crystal, symmetry, system, method, remark, mean electron mass [m_e]
PbGeO2, "Cmc21, orthorhombic", -, LDA, -, 0.32
ordered Ga0.25Sc0.25Al0.25In0.25N, "Cm, monoclinic", -, LDA, -, 0.51
LiBiBr4, -, "sheet, +1% biaxial strain in its plane", GGA-PBE, -, 0.45
KSrHfBiO6, "F-43m, cubic", -, GGA-PBE, doubtful, 0.35